We ran DFT (PBEsol) on HfTi3C2N2 in P4/mmm and found that its electronic density of states near the Fermi level (within about 0.4 eV) is 0.307 states/eV per atom.
When HfVSn<sub>2</sub>O<sub>8</sub> in Immm, no. 71 is calculated with HSE06 hybrid DFT, the Voigt–Reuss–Hill shear modulus is 107.0 GPa, the polycrystalline Young's modulus (Hill) is 277.1 GPa, the largest atomic spin magnetic moment is 0.883 μ_B, the ΔH<sub>mix</sub> relative to VSnO<sub>4</sub> (Cmmm) and HfSnO<sub>4</sub> (Cmmm) is 25.41 meV atom⁻¹, the ν (Hill average) is 0.295 and the v<sub>L</sub> (polycrystal) is 7.202 km s⁻¹.
When a neutral O interstitial in Ga3Al2B3P8 in P222 (32-atom cell) is calculated with DD-RSH-CAM, the theoretical widest band gap in the vicinity of the Fermi level is 1.720 eV and the theoretical gap between the highest occupied and lowest unoccupied levels is 1.720 eV.
We ran r2SCAN meta-GGA on the (001) facet of K<sub>2</sub>SnBr<sub>4</sub> in C2/m, no. 12 (15.7 Å slab) and found that its electron affinity is 2.5 eV.
When the (10-10) surface of Sc4RuZnGa2 in R-3m (4.0 Å film) is calculated with r2SCAN meta-GGA, the ⟨d<sub>NN</sub>⟩ is 2.682 Å, the slab thickness between the outermost nuclei is 3.398 Å and the minimum atomic pair distance r<sub>min</sub> is 2.328 Å.
When a neutral Zn-on-Au antisite (14-fold site) in CaAu6Zn6 in P6/mmm (39-atom cell, from the pure elements) is calculated with PET-MAD-S 1.6 (machine-learned potential), the energy of formation is 0.4 eV.
When an As<sub>In</sub><sup>0</sup> center (site 3 of 4) in In<sub>4</sub>Al<sub>2</sub>N<sub>5</sub>As in Cm, no. 8 (supercell size: 36 atoms, reference: pure elements) is calculated with r2SCAN meta-GGA, the energy of formation is 2.2 eV.
We ran r2SCAN meta-GGA on ordered BaAs<sub>1.5</sub>P<sub>1.5</sub> in Cm, no. 8 and found that its transverse elastic wave velocity in the polycrystal is 2.257 km s⁻¹ and its θ<sub>D</sub> from elastic constants is 249.9 K.
We ran DFT (PBEsol) on Ba<sub>3</sub>AsPO<sub>2</sub>Se<sub>6</sub> in P3m1, no. 156 (remark: doubtful) and found that its m<sub>h</sub>* (harmonic average over directions) is 0.577 m₀.
We ran HSE06 hybrid DFT on the (100) facet of Ir<sub>8</sub>Rh in I4/mmm, no. 139 (4.1 Å slab) and found that its electronic density of states near the Fermi level (within about 0.2 eV) is 1.059 states/eV per atom.
We ran MACE-MPA-0 (machine-learned potential) on Sc<sub>2</sub>Au<sub>6</sub>In in C2/m, no. 12 and found that its formation energy from the elements is -0.6 eV/atom.
When the (100) facet of VPtB in Cmcm, no. 63 (9.3 Å slab) is calculated with HSEsol, the work function φ is 4.8 eV.
When a V<sub>Hf</sub><sup>0</sup> center (20-fold site) in Hf<sub>3</sub>Pd<sub>2</sub>Al<sub>7</sub> in C2/m, no. 12 (calculated in a cell of 36 atoms) is calculated with DFT (PBEsol) (remark: doubtful: it relaxed to a cell whose proportions differ from the given one's by over 8%), the electronic density of states near the Fermi level (within about 0.4 eV) is 0.394 states/eV per atom.
We ran r2SCAN meta-GGA on Sn<sub>3</sub>Ge<sub>4</sub> in Cm, no. 8 and found that its cell parameter a is 7.431 Å, its lattice parameter b is 4.291 Å and its cell parameter along the c axis is 24.73 Å.
When a V<sub>Co</sub><sup>0</sup> center in Mn<sub>2</sub>CoSi in I4/mmm, no. 139 (calculated in a cell of 32 atoms) is calculated with DFT (PBEsol) (remark: doubtful), the electronic density of states near the Fermi level (within about 0.4 eV) is 0.675 states/eV per atom, the spin polarization around the Fermi energy is 72.97 %, the net spin magnetisation per cell is 21 μ_B and the largest atomic spin magnetic moment is 2.668 μ_B.
We ran HSEsol on a (001)-oriented film of Ni<sub>4</sub>Au<sub>2</sub>Sn<sub>7</sub> (thickness ≈ 8 Å, indices referred to the ordered cell, In substituted for the outermost Sn) and found that its work function φ is 4.6 eV.
We ran r2SCAN meta-GGA on MgZnSi<sub>2</sub>P<sub>4</sub> in I-4, no. 82 and found that its cell parameter a is 5.526 Å and its cell parameter along the c axis is 10.43 Å.
When Pb substituting for Ga in chalcopyrite AgGaS2 in I-42d (1 in 16) is calculated with DFT-LDA (remark: doubtful: the moment doesn't fit the electron count, so bands are partly filled on this k-mesh), the net spin magnetisation per cell is 0.748 μ_B and the largest atomic spin magnetic moment is 0.136 μ_B.
When the (10-10) facet of Zr<sub>2</sub>TiN in P6<sub>3</sub>/mmc, no. 194 (11.0 Å slab) is calculated with HSE06 hybrid DFT, the electronic density of states near the Fermi level (within about 0.2 eV) is 0.663 states/eV per atom.
When an Ag<sub>Sn</sub><sup>0</sup> center (site 1 of 2) in RuAgSn<sub>4</sub> in Fmmm, no. 69 (calculated in a cell of 24 atoms) is calculated with r2SCAN meta-GGA, the average outward displacement of the defect's nearest neighbors is -0.032 Å and the maximum atomic displacement in the host lattice is 0.151 Å.
When a 2D sheet of Hf<sub>3</sub>Zr<sub>2</sub>S<sub>4</sub>Se<sub>6</sub> in Cm, no. 8 (1-layer slab) is calculated with r2SCAN+D3(BJ), the theoretical bandgap energy is 1.0 eV.
We ran PBEsol+DMFT on V substituting for Cd in stannite Cu2CdSiTe4 in I-42m (1 in 4) and found that its maximum long-time d-shell magnetic moment in the paramagnetic phase is 3.385 μ_B and its largest instantaneous d-shell moment m<sub>inst</sub> is 3.538 μ_B.
We ran HSE06 hybrid DFT on the (001) facet of LaBrI<sub>2</sub> in P2<sub>1</sub>/m, no. 11 (22.5 Å slab) and found that its electron affinity is 3.5 eV.
When the (100) facet of CaRuAsF in P4/nmm, no. 129 (8.1 Å slab) is calculated with r2SCAN meta-GGA, the work function φ is 3.8 eV.
When an In<sub>Sc</sub> center (6-fold site) in Sc<sub>8</sub>C<sub>3</sub>NS<sub>3</sub> in R-3m, no. 166 (1/16 substitution) is calculated with r2SCAN+SOC (remark: doubtful: it includes the strain energy of another functional's geometry), the substitution energy is 4.0 eV.
We ran r2SCAN meta-GGA on a Ga<sub>Hg</sub> center (next to 4 Se) in Hg<sub>3</sub>Zn<sub>5</sub>SSe<sub>7</sub> in Pm, no. 6 (1/6 substitution) and found that its cell parameter a is 8.241 Å, its lattice parameter b is 4.097 Å, its cell parameter along the c axis is 12.37 Å, its average distance from the impurity site to the 4 nearest atoms is 2.467 Å and its ΔV/V (per-atom volumes) is -0.256 %.
When a (0001)-oriented film of Co (thickness ≈ 15 Å, Cu substituted for the outermost Co) is calculated with DFT (PBEsol), the electronic density of states near the Fermi level (within about 0.2 eV) is 0.889 states/eV per atom and the largest atomic spin magnetic moment is 1.831 μ_B.
We ran r2SCAN meta-GGA on Ti substituting for Zr in ZrMn4In in F-43m (1 in 4) (remark: doubtful) and found that its electronic density of states near the Fermi level (within about 0.4 eV) is 0.578 states/eV per atom, its spin polarization around the Fermi energy is -2.17 %, its net spin magnetisation per cell is 52.27 μ_B and its largest atomic spin magnetic moment is 3.715 μ_B.
When an Ir<sub>Ca</sub><sup>0</sup> center (15-fold site) in Ca<sub>3</sub>Ir<sub>2</sub>Si<sub>4</sub> in C2/m, no. 12 (calculated in a cell of 27 atoms) is calculated with r2SCAN meta-GGA, the average outward displacement of the defect's nearest neighbors is -0.015 Å and the maximum atomic displacement in the host lattice is 0.208 Å.
When Ba<sub>3</sub>FeN<sub>3</sub> in P6<sub>3</sub>/m, no. 176 is calculated with r2SCAN meta-GGA, the electronic density of states near the Fermi level (within about 0.4 eV) is 0.160 states/eV per atom and the largest atomic spin magnetic moment is 1.694 μ_B.
We ran r2SCAN meta-GGA on TaNb<sub>3</sub>V<sub>2</sub>C<sub>3</sub> in P3m1, no. 156 and found that its cell parameter a is 3.058 Å and its cell parameter along the c axis is 14.45 Å.
We ran HSE06 hybrid DFT on a neutral Cs vacancy in CsPS3 in Immm (40-atom cell, from the pure elements) (remark: doubtful: it includes the strain energy of another functional's geometry) and found that its energy of formation is 4.7 eV.